First-principles data

GGA-PBEsol predicts that Heusler Co2TiSn has a ρ(300 K) of 36.0 μΩ·cm.
GGA-PBEsol predicts that hexagonal EuGe3 (space group P63/mmc) has a ρ(300 K) of 36.0 μΩ·cm.